compound & space group & system & method & work function Φ [eV] \\
\hline
Ti2CoPd (001) & #123 & Ti-terminated, with Co beneath & DFT-r2SCAN & 3.86 \\
ZrHg3 (100) & #221 & terminated by 2 Hg, with ZrHg beneath & DFT-r2SCAN & 3.84 \\